DFT results

PET-OMat-S (machine-learned potential) gives hexagonal TiMo2N3 in P63/mmc a lowest Γ-point phonon frequency excluding acoustic modes (imaginary reported as negative) of 88.39 cm^-1.

PBEsol gives AgAuCl2 in R-3m a lowest Γ-point phonon frequency excluding acoustic modes (imaginary reported as negative) of -110.7 cm^-1.

PBE+D3(BJ) gives trigonal ReSSe in P-3m1 a lowest Γ-point phonon frequency excluding acoustic modes (imaginary reported as negative) of 24.64 cm^-1.

Stillinger-Weber (force field) gives CdHg4S5 in P3m1 a lowest Γ-point phonon frequency excluding acoustic modes (imaginary reported as negative) of 17.89 cm^-1.